Simulation summary

- trigonal PdNiAuIn2 (space group P3m1, No. 156), (11-20) face, t_film = 8.8 Å: BEEF-vdW density of states within about 0.2 eV of the Fermi energy 0.473 states/eV per atom
- cubic HfTiMoNi (space group F-43m, No. 216): HSE density of states within about 0.2 eV of the Fermi energy 0.376 states/eV per atom, average band velocity magnitude at EF 4.112 10⁵ m/s
- tetragonal Ta3Mo5 (space group I4/mmm, No. 139), (100) face, t_film = 6.7 Å: GGA-PBEsol density of states within about 0.2 eV of the Fermi energy 1.084 states/eV per atom
- Rh2AgSn2, (100) film, ≈11-Å-thick layer with the outermost Rh substituted by Pd, indices in the ordered crystal's lattice basis: r²SCAN density of states within about 0.2 eV of the Fermi energy 0.463 states/eV per atom
- orthorhombic MgZn6Ga2 (space group Immm, No. 71), (010) face, t_film = 11.1 Å: r2SCAN+D3(BJ) density of states within about 0.2 eV of the Fermi energy 0.312 states/eV per atom
- TaRh3 (space group P63/mmc), (0001) surface, 11.0 Å film: WC density of states within about 0.2 eV of the Fermi energy 1.163 states/eV per atom
- W8Mo (space group I4/mmm), (110) surface, 20.0 Å film: r2SCAN+SOC density of states within about 0.2 eV of the Fermi energy 0.502 states/eV per atom
- hexagonal Hf4AuZnC2 (space group P-6m2, No. 187), (11-20) face, t_film = 8.1 Å: vdW-DF3-opt2 density of states within about 0.2 eV of the Fermi energy 0.607 states/eV per atom
- orthorhombic AlSn4 (space group Ccce, No. 68): HSE (remark: doubtful) density of states within about 0.2 eV of the Fermi energy 0.430 states/eV per atom
- orthorhombic Sc5Rh6Ga (space group Immm, No. 71), (001) face, t_film = 13.3 Å: GGA-PBEsol density of states within about 0.2 eV of the Fermi energy 0.608 states/eV per atom
- orthorhombic ordered W0.5Mo0.5 (space group Amm2, No. 38): r²SCAN density of states within about 0.2 eV of the Fermi energy 0.501 states/eV per atom
- FeCo3Ni2 (space group C2/m), (110) surface, 9.6 Å film: HSE (remark: doubtful: the run may have ended in a false, metastable or unconverged electronic or spin state) density of states within about 0.2 eV of the Fermi energy 0.229 states/eV per atom, spin polarisation in the vicinity of the Fermi level 16.21 %, maximum local spin moment 3.342 μ_B
- rhombohedral Ga2Al2N3P (space group R3m, No. 160): HSE density of states within about 0.2 eV of the Fermi energy 0.064 states/eV per atom
- TiW4 (space group I4/m), (101) surface, 8.6 Å film: HSE density of states within about 0.2 eV of the Fermi energy 0.555 states/eV per atom
- rhombohedral Co2Ag2Cu (space group R3m, No. 160), (11-20) face, t_film = 5.3 Å: r²SCAN density of states within about 0.2 eV of the Fermi energy 0.476 states/eV per atom, maximum local spin moment 2.098 μ_B
- orthorhombic Ca2Ir2Ga (space group Immm, No. 71), (100) face, t_film = 8.0 Å: r²SCAN density of states within about 0.2 eV of the Fermi energy 0.709 states/eV per atom
- orthorhombic Ti5NbCo6 (space group Immm, No. 71), (010) face, t_film = 9.7 Å: HSE density of states within about 0.2 eV of the Fermi energy 0.453 states/eV per atom
- tetragonal LaY5Al4 (space group P4/mmm, No. 123): r2SCAN+SOC density of states within about 0.2 eV of the Fermi energy 0.583 states/eV per atom
- Cs2BiF6 (space group P-3m1), (10-10) surface, 16.8 Å film: r²SCAN (remark: doubtful: the average over energy may be far from the value at the Fermi level itself, and can even change the other way) density of states within about 0.2 eV of the Fermi energy 0.565 states/eV per atom
- Mo4Cr (space group I4/m), (110) surface, 4.9 Å film: HISS density of states within about 0.2 eV of the Fermi energy 0.664 states/eV per atom
- cubic Rh3Sn (space group Pm-3m, No. 221): rev-vdW-DF2 density of states within about 0.2 eV of the Fermi energy 1.076 states/eV per atom, average band velocity magnitude at EF 3.177 10⁵ m/s
- ScAu2Al (space group Fm-3m): MS-B86bl density of states within about 0.2 eV of the Fermi energy 0.430 states/eV per atom, average band velocity magnitude at EF 7.505 10⁵ m/s
- rhombohedral Ba6IrPt (space group R-3, No. 148), (11-20) face, t_film = 11.4 Å: HSE density of states within about 0.2 eV of the Fermi energy 0.792 states/eV per atom
- Hf5AlPb2, (101) film, about 7 Å thick, with Sn for the outermost Pb: HSE density of states within about 0.2 eV of the Fermi energy 0.488 states/eV per atom
- ZrGa2Al3, (001) film, ≈12-Å-thick layer with the outermost Al substituted by In, indices in the ordered crystal's lattice basis: HSE density of states within about 0.2 eV of the Fermi energy 0.261 states/eV per atom
- tetragonal Sc2Zn2Sn (space group P4/mbm, No. 127), (100) face, t_film = 6.8 Å: DFT-LDA density of states within about 0.2 eV of the Fermi energy 0.777 states/eV per atom
- hexagonal Zr2VC (space group P63/mmc, No. 194), (11-20) face, t_film = 8.0 Å: r²SCAN (remark: doubtful) density of states within about 0.2 eV of the Fermi energy 0.641 states/eV per atom, spin polarisation in the vicinity of the Fermi level 11.94 %, maximum local spin moment 2.206 μ_B
- tetragonal Ta8Ni (space group I4/mmm, No. 139): HSEsol density of states within about 0.2 eV of the Fermi energy 0.632 states/eV per atom
- Mn3Sb, (111) film, approximately 9 Å thick, with Rh on the outermost Mn sites: rMS-RPBEl density of states within about 0.2 eV of the Fermi energy 0.714 states/eV per atom, spin polarisation in the vicinity of the Fermi level 27.68 %, maximum local spin moment 2.488 μ_B
- orthorhombic PrNiGe2 (space group Cmcm, No. 63), (001) face, t_film = 4.2 Å: GGA-PBEsol (remark: doubtful) density of states within about 0.2 eV of the Fermi energy 2.432 states/eV per atom
- tetragonal BaAg4Zn4 (space group I4/m, No. 87), (001) face, t_film = 9.1 Å: GGA-PBEsol (remark: doubtful) density of states within about 0.2 eV of the Fermi energy 0.397 states/eV per atom
- tetragonal Sc3CuAl2 (space group P4/mmm, No. 123), (101) face, t_film = 15.3 Å: WC density of states within about 0.2 eV of the Fermi energy 0.752 states/eV per atom